{"formula": "(101)-oriented alpha-cristobalite SiO2 with 4.9 Q3 Si-OH surface sites per nm²", "case": "band of the symmetric Al-O stretch of OH bonded to Al (mixed with the Al-O stretch of O bonded to Al and Si; bend of OH bonded to Al; one mode per cell) at the reacting site before the step Al-O-H* + Hf(NMe2)4 → Al-O-Hf(NMe2)3* + HNMe2 (earlier: AlMe3 monomer binds at O-H and loses Me as CH4, then H2O replaces the grafted group's Me with OH, releasing CH4 (twice)), supercell cross-section 1.6 nm²", "xc": "DFT (PBEsol)", "remark": "such values missed their lab check in r2SCAN+rVV10; less sure, as it couples to atoms that were held", "band position (harmonic approximation) [1/cm]": 775}